Relaxed structures from a DFT study of the aqueous cleavage of the In-N bond of In(OH)2(H2O)-NH2 (a cluster model of InN) by H3PO4; 3 further explicit waters

They can include metastable forms and fragments. Learned potentials proposed many of the starting structures.

The products' complex (15 H, 1 In, 1 N, 10 O and 1 P atoms, singlet), relaxed in B3LYP-D4 in a continuum of water:
28
pbc="F F F"
O -0.177 2.284 -0.055
In 0.653 0.262 0.708
O 2.3 0.793 -0.482
O 0.914 -3.206 -0.543
N -3.027 0.471 -0.049
O -1.247 1.138 -2.165
P -0.398 -0.126 -2.376
O -0.228 -0.827 -0.987
O -0.898 -1.056 -3.442
O 1.094 0.339 -2.784
O 1.556 1.416 2.493
O -1.088 -0.065 1.81
O 1.697 -1.624 1.444
H -0.637 2.011 -0.911
H 3.018 0.156 -0.351
H 1.599 -3.401 -1.201
H 0.455 -2.387 -0.873
H -2.482 0.743 -0.901
H -3.583 -0.366 -0.252
H -0.876 2.626 0.525
H -3.659 1.232 0.219
H 2.509 1.579 2.393
H 1.502 -2.346 0.777
H 1.458 0.965 3.35
H -2.338 0.269 0.736
H -1.116 0.51 2.59
H 1.652 0.551 -1.965
H 1.347 -1.94 2.294

The reactants' complex (15 H, 1 In, 1 N, 10 O and 1 P atoms, singlet), relaxed in B3LYP-D4 in a continuum of water:
28
pbc="F F F"
O 1.705 -1.037 0.435
In 0.194 0.108 -0.719
O -1.252 1.57 -1.732
O 0.301 1.684 0.836
N 1.845 1.217 -1.774
O -1.303 -0.906 2.913
P 0.092 -0.558 3.434
O 0.444 0.916 3.257
O 0.07 -0.747 5.053
O 1.164 -1.495 2.875
O -0.014 -1.283 -2.281
O -1.679 0.033 -3.858
O -1.554 -0.706 0.389
H 1.483 -1.244 1.426
H -1.531 1.141 -2.593
H -1.036 -0.568 -3.371
H 0.35 1.377 1.823
H 2.685 1.277 -1.191
H 2.115 0.754 -2.647
H 1.907 -1.886 0.012
H 1.571 2.174 -2.011
H -2.066 1.713 -1.223
H -0.444 2.304 0.78
H -0.401 -2.108 -1.953
H -1.82 -1.577 0.053
H -1.223 0.303 -4.67
H -0.153 -1.653 5.324
H -1.449 -0.804 1.414
